Simulation summary

Calculations on an isolated neutral In–Sb atom pair (spin-polarized (unrestricted), lowest state found) with scalar-relativistic r²SCAN yield a ⟨S²⟩(R = 1.4 Å) of 0.00, a ⟨S²⟩(R = 1.5 Å) of 0.00, a ⟨S²⟩(R = 1.6 Å) of 0.00, a ⟨S²⟩(R = 1.8 Å) of 0.00, a ⟨S²⟩(R = 2 Å) of 0.00 and a ⟨S²⟩(R = 2.2 Å) of 2.01. With scalar-relativistic r²SCAN, we obtain for an isolated neutral Co–Cu atom pair (spin-polarized (unrestricted), lowest state found) a ⟨S²⟩(R = 0.25 Å) of 6.02, a ⟨S²⟩(R = 0.3 Å) of 0.02, a ⟨S²⟩(R = 0.35 Å) of 0.15, a ⟨S²⟩(R = 0.4 Å) of 2.01, a ⟨S²⟩(R = 0.45 Å) of 0.00 and a ⟨S²⟩(R = 0.5 Å) of 2.01. With scalar-relativistic r²SCAN, we obtain for an isolated pair of neutral Si and Sb atoms (lowest electronic state found, spin-unrestricted) a ⟨S²⟩(R = 1.3 Å) of 0.76, a ⟨S²⟩(R = 1.4 Å) of 0.76, a ⟨S²⟩(R = 1.5 Å) of 0.76, a ⟨S²⟩(R = 1.6 Å) of 0.76, a ⟨S²⟩(R = 1.8 Å) of 0.76 and a ⟨S²⟩(R = 2 Å) of 0.76. Calculations on an isolated neutral Cr–Br atom pair (spin-polarized (unrestricted), lowest state found) with scalar-relativistic r²SCAN yield a ⟨S²⟩(R = 0.25 Å) of 0.75, a ⟨S²⟩(R = 0.3 Å) of 3.75, a ⟨S²⟩(R = 0.35 Å) of 0.77, a ⟨S²⟩(R = 0.4 Å) of 0.76, a ⟨S²⟩(R = 0.45 Å) of 0.76 and a ⟨S²⟩(R = 0.5 Å) of 0.77. With scalar-relativistic r²SCAN, we obtain for an isolated neutral Ge–I atom pair (spin-polarized (unrestricted), lowest state found) a ⟨S²⟩(R = 2.2 Å) of 0.76. With scalar-relativistic r²SCAN, we obtain for an isolated neutral In–Hf atom pair (spin-polarized (unrestricted), lowest state found) a ⟨S²⟩(R = 1.5 Å) of 3.77, a ⟨S²⟩(R = 1.6 Å) of 3.78, a ⟨S²⟩(R = 1.8 Å) of 0.85, a ⟨S²⟩(R = 2 Å) of 1.27, a ⟨S²⟩(R = 2.2 Å) of 1.15 and a ⟨S²⟩(R = 2.4 Å) of 4.10. With scalar-relativistic r²SCAN, we obtain for an isolated neutral Xe–Ir atom pair (spin-polarized (unrestricted), lowest state found) a ⟨S²⟩(R = 2.6 Å) of 3.76 and a ⟨S²⟩(R = 2.8 Å) of 3.76. With scalar-relativistic r²SCAN, we obtain for an isolated neutral O–Ag atom pair (spin-polarized (unrestricted), lowest state found) a ⟨S²⟩(R = 1.1 Å) of 0.75, a ⟨S²⟩(R = 1.2 Å) of 0.75, a ⟨S²⟩(R = 1.3 Å) of 0.75, a ⟨S²⟩(R = 1.4 Å) of 0.76, a ⟨S²⟩(R = 1.5 Å) of 0.76 and a ⟨S²⟩(R = 1.6 Å) of 0.76.